Calculated properties

ordered PbZr0.5Ti0.5O3 (Amm2, #38), ε_[100] = +2%, uniaxial
functional: PBEsol
d_max from Pb to its first coordination shell: 3.001 Å
strain averaged over the two transverse directions: -0.743 %